Computed values

the aqueous cleavage of the Si-H bond of Si(SiH3)3-H (a cluster model of silicon) by OH⁻, 3 further explicit waters, etchant at 1 mol/L, associative path by ωB97M-V/SMD//B3LYP-D4 (remark: this method missed its lab check) -> gas-phase electronic energy component of the Gibbs free energy of activation at 25 °C -27.2 kJ/mol, continuum solvation contribution to the Gibbs energy of activation at 25 °C 52.8 kJ/mol, ΔZPE‡ at 25 °C -3.0 kJ/mol, ΔH‡_thermal (25 °C, excl. ZPE) -0.5 kJ/mol, −TΔS contribution to ΔG‡ at 25 °C 54.4 kJ/mol
amorphous Al2O3 film surface with an areal OH density of 7.2/nm², reaction [C6H6N]* + MoOF4 → F* + [C6H6N]MoOF3 at a full inhibitor layer of aniline (bound by aniline + OH* → C6H6N* + H2O; 4.5 per nm²), less one molecule per cell,, 1.11 nm² supercell, gas pressure 10 Pa by transition-state theory on r2SCAN+rVV10 (remark: not checked against measurements; from a constrained structure, not a true saddle; one patch of a glass that a learned potential made; the slab has a lower form; with estimated vibrations) -> Arrhenius parameter Ea for the rate constant from the adsorbed state at 400 °C 1.02 eV, log10 of the frequency factor for reaction of the adsorbed molecule in s⁻¹ at 400 °C 13.2, base-10 logarithm of the unimolecular rate constant from the adsorbed state in s⁻¹ at 400 °C 5.6, lg of the reactive collision probability at the surface at 400 °C -3.9
Zn-Nb co-doped wurtzite GaN with 16.7% Zn and 8.33% Nb on the cation sites, unstressed single-domain crystal, disorder represented by a single Ga36Zn8Nb4N48 quasirandom cell by GGA-PBEsol (remark: not checked against measurements) -> piezoelectric coefficient e33 0.89 C/m2, piezoelectric coefficient e31 -0.36 C/m2, piezoelectric coefficient e15 -0.23 C/m2, clamped-film piezoelectric coefficient e31,f -0.64 C/m2
borosilicate glass with four B to 15 Si (modelled as Si30B8O72), reaction B-O + H2O → B-OH + H-O of one molecule with one B-O bond, at one 1.36 Å bond picked as typical, with the attacked B bonded to 3 O, and the leaving O to 1 B and 1 Si at an angle of 150° to the bond by r2SCAN+rVV10 (remark: not checked against measurements; the glass is a bond-switching model) -> energy of the molecular precursor state relative to the gas-phase molecule plus the empty glass -0.56 eV
InGaZnO4 in the amorphous phase, O atom (bonded to 1 Ga and 3 Zn; 3.43 Å from the defect) at interstitial H (charge -1; as H on metal; nearest metals Zn at 1.7 Å, Zn at 1.8 Å, In at 2.2 Å, Zn at 2.5 Å and In at 3.2 Å) by r²SCAN (remark: such values missed their lab check; a learned potential made the glass; usually not the lowest form at this charge) -> nuclear quadrupole coupling constant C_Q of ¹⁷O -2.29 MHz, electric field gradient asymmetry parameter 0.62
beta-trisilicon tetranitride, Ta interstitial defect (Ta_i), charge +1, spin 1, about S6 symmetry, nucleus: Si with 4 N at 1.71 to 1.77 Å, 2.82 Å from the atom with the most spin, mean of 6 alike by r2SCAN on HSE06 geometries -> ∫(ρ↑ − ρ↓) dV over the atom's Voronoi cell 0.016 electrons
3C-carborundum, Cl dopant on a C site (Cl_C), defect charge +3, concentration 1e20 cm⁻³, carrier-phonon scattering not included by r2SCAN + T-matrix and Boltzmann transport (remark: this method missed its lab check on dopants that give free carriers; the defect's scattering is probably a little low; may not be converged in the phonon mesh) -> 300 K lattice thermal conductivity with phonon MFPs boundary-limited to 20 nm 28.5 W m⁻¹ K⁻¹, 300 K lattice thermal conductivity with phonon MFPs boundary-limited to 100 nm 60.7 W m⁻¹ K⁻¹, 300 K lattice thermal conductivity with phonon MFPs boundary-limited to 1000 nm 114 W m⁻¹ K⁻¹
gaseous Hf(OMe)4(OH2)⁺, doublet, cation of: aquatetramethoxohafnium by ωB97X-D3(BJ) -> E_ZPE 5.131 eV